orthorhombic Co2Si (Pnma), randomly placed interstitial O atoms, defect-to-lattice-site ratio 6.2:100, initial spin moments aligned parallel, no thermal displacements, directional average, majority and minority spin channels as parallel resistors by PBEsol + Kubo-Greenwood (remark: not checked against measurements; may be somewhat high, as the method gives the perfect crystal a resistivity too; spin mixing could raise it; unreliable and perhaps mostly an artifact, as the method gives even the perfect crystal a sizable resistivity; the host has few or slow carriers, so it may be off severalfold; any ferromagnetism of this host is weak, and may not be real) -> residual (zero-temperature) resistivity 163 uOhm cm, residual resistivity per unit defect concentration 26 μΩ cm per % of sites